MnFePtNi5 (space group P4/mmm), -1% biaxial strain in the (100) plane
functional: optB88-vdW
mean density of states in a window of roughly ±0.2 eV centred on EF: 0.778 states/eV per atom
DOS spin polarization near EF: -32.76 %
maximum atom-resolved spin moment: 3.143 Bohr magnetons

orthorhombic Mg₁₄AlGa (space group #38), sheared by +3% between the [100] and [001] axes
functional: CHGNet 0.3.0 (machine-learned potential)
total energy per atom referenced to zero strain: 0.544 meV atom⁻¹
shear stress τ: 0.262 GPa